transition-state theory on r2SCAN+rVV10 run on amorphous SiO2 slab carrying 4.1 F atoms per nm² of surface, etch step (*O)SiF3 + H2O(g) → *OH + SiF3(OH)(g) (H2O breaking the last Si-O back bond; once the site has reacted with 1 HF), four-coordinate Si site, Si-F = 1.56/1.57/1.57 Å and Si-O = 1.61 Å in the initial state, 1.61 Å bond dissociates, 1.45 nm² periodic cell (remark: this method missed its lab check on barriers; one patch of a glass that a learned potential made; one site of one small amorphous model; the surface is metastable, as it has a lower form) finished: log10 of the reaction rate per free site in s⁻¹ from the gas phase at 1 Torr and 25 °C = -7.5, log10 of the reaction rate per free site in s⁻¹ from the gas phase at 1 Torr and 250 °C = -3.4, log10 of the reaction rate per free site in s⁻¹ from the gas phase at 1 Torr and 600 °C = -1.1, decadic logarithm of the barrier-crossing rate constant in s⁻¹ from the adsorbed state at 25 °C = -2.4, decadic logarithm of the barrier-crossing rate constant in s⁻¹ from the adsorbed state at 250 °C = 3.8, decadic logarithm of the barrier-crossing rate constant in s⁻¹ from the adsorbed state at 600 °C = 7.0